- β-Si3N4 in P63/m, B on Si's site next to Si on N's site, on the N site with 3 Si neighbours at a mean 1.73 Å, net spin 0 μB at charge 0 and 1 μB at charge -1: HISS (remark: the same atoms are lower as another defect; one charge is never the lowest (negative U); other motions may carry the capture; such barriers missed their lab check, and real ones can be far lower) ΔE$_{b}$ for h⁺ capture (Marcus), initial charge state -1 2.09 eV
- bixbyite indium oxide in Ia$\bar{3}$, S dopant on an O site (S$_{\mathrm{O}}$), q = 0, point group C1: PBEsol at r2SCAN's lattice mean separation of the defect's sulfur atom from 3 neighbouring indium atoms 2.400 Å
- atomic H adsorbed on Ru/Si-terminated CsCl-type RuSi(110) precovered with 14.4 Si per nm², 0.97 nm² of surface per periodic cell: r2SCAN+rVV10//rev-vdW-DF2 (remark: the same calculation in rev-vdW-DF2 missed its lab check on clean surfaces; the surface itself rearranges) energy of formation from H$_{2}$(g) -0.23 eV, shift in adsorption energy vs. the clean surface (positive if weaker) 0.05 eV
- hydrogen interstitial near the heterointerface of an amorphous Al$_{2}$O$_{3}$ film on amorphous SiO$_{2}$, depth of 4.3 Å in amorphous SiO$_{2}$ from interface 2, 1 O neighbor(s) in charge state +1, 1 Si neighbor(s) in charge state -1: r2SCAN meta-GGA (remark: one site in one model; a metastable level in HSE06; its rebonding leaves an atom further out short of a bond; the H stays a proton, with its electrons on the stack's own atoms; the same calculation in HSE06 missed its lab check) E$_{t}$ − E$_{v}$ (0/-1), a-Al$_{2}$O$_{3}$ 2.61 eV
- GaAl7N8 in Cm, Sr on Ga's site, an ordered alloy: HSE06 hybrid DFT (remark: a lower state may be missing; a further charge may be stable; not checked against measurements) q$_{min}$ (lowest stable charge state) -1 e
- HfSiO$_{4}$ with an amorphous structure, reaction Si-O + HCl → Si-Cl + H-O of one molecule with one Si-O bond, at one typical 1.65 Å bond of the attacked SiO4 unit, leaving O shared by 1 Si and 2 Hf, its other bonds at 125° and 137° to this one: transition-state theory on r2SCAN+rVV10 (remark: not checked against measurements; a learned potential made the glass; the search is unsure in glasses with a metal; the highest of 2 saddles; rough, as the saddle's unstable mode wasn't resolved; leaves out any barrier to the bond's final parting; no tunnelling or back reaction) log10 of the rate constant in s⁻¹ from the pre-reaction complex at 400 °C -0.7, log10 of the reaction rate per bond in s⁻¹ at 400 °C, in equilibrium with the gas at 1 bar -16.2, log10 of the rate constant in s⁻¹ from the pre-reaction complex at 900 °C 4.9, log10 of the reaction rate per bond in s⁻¹ at 900 °C, in equilibrium with the gas at 1 bar -7.2
- gas-phase ligand exchange MnCp2 + AlH3 → MnHCp + AlH2Cp: ωB97M-V//ωB97X-D3(BJ) (remark: not checked against measurements; a ground state's spin is unsure) ΔH$_{r}$(T = 298 K) 30.9 kJ mol⁻¹, free enthalpy of reaction Δ$_{r}$G at 100 °C and 1 bar 23.3 kJ mol⁻¹, free enthalpy of reaction Δ$_{r}$G at 200 °C and 1 bar 20.1 kJ mol⁻¹, free enthalpy of reaction Δ$_{r}$G at 300 °C and 1 bar 16.8 kJ mol⁻¹, free enthalpy of reaction Δ$_{r}$G at 400 °C and 1 bar 13.3 kJ mol⁻¹
- XeF2 adsorbed on bare Cu(100), coverage 0.99 per nm², reacted: split into Xe (on Cu) and 2 × F (on Cu), 2 Xe-F bonds opened: r2SCAN+rVV10 (remark: this method missed its lab check) reaction energy for chemisorption from the gas, with reaction at the surface (negative = exothermic) -5.55 eV
- gas-phase exchange reaction between BCl$_{3}$ and Si(CH$_{3}$)$_{3}$N(CH$_{3}$)$_{2}$ to form BCl$_{2}$N(CH$_{3}$)$_{2}$ + SiCl(CH$_{3}$)$_{3}$: ωB97M-V//ωB97X-D3(BJ) Eckart tunnelling factor κ at 100 °C for the highest TS 0.96, Eckart tunnelling factor κ at 200 °C for the highest TS 0.96, Eckart tunnelling factor κ at 300 °C for the highest TS 0.97, Eckart tunnelling factor κ at 400 °C for the highest TS 0.97
- polar orthorhombic (Pca21) ZrO2 with Ge on 6.25% of the cation sites and Ti on 6.25% of the cation sites, stress-free, one quasi-random Zr28Ge2Ti2O64 cell, uniform polarization reversal with oxygen crossing the cation planes, through Pbcm: HSE06 on r2SCAN+rVV10 geometries (remark: the polar phase is strongly distorted) theoretical bandgap energy (at the transition state) 4.8 eV
- cubic scandium oxide in Ia$\bar{3}$, N dopant on an O site adjacent to an Al dopant on a Sc site (N$_{\mathrm{O}}$–Al$_{\mathrm{Sc}}$), most favourable atomic arrangement for each defect charge: DD-r2SCAN (remark: the supercell may bias an open shell's anisotropy; not checked against measurements) lowest (most negative or least positive) strain derivative of the formation energy among defect orientations, (001) biaxial tension, q = 0 57 meV/%, upper bound over defect orientations of the formation energy change per unit tensile biaxial strain in the (001) plane, defect charge 0 110 meV/%, minimum ∂E$_{form}$/∂ε over orientations, uniaxial tension along [110] with lateral relaxation, charge state 0 4 meV/%, rate of change of the formation energy with uniaxial-stress tensile strain along [110], q = 0, highest value over orientations 43 meV/%
- cross-layer Se_SV_S complex in suspended monolayer 2H-WS$_{2}$: rev-vdW-DF2 stable charge state at midgap Fermi level 0.00 e